When Hg4BeTe5 (I-4) is calculated with r2SCAN+rVV10, the ΔHf is -0.2 eV/atom. When Cs5SnSbP2 (Pnma) is calculated with r2SCAN+rVV10, the rigidity modulus is 7 GPa and the Young modulus is 19 GPa.